Computed values

formula	space group	theory	volume [Å³ per atom]
BiLa3O6	R-3	r2SCAN	18.1
AlAcSr	P63/mmc	r2SCAN	35.5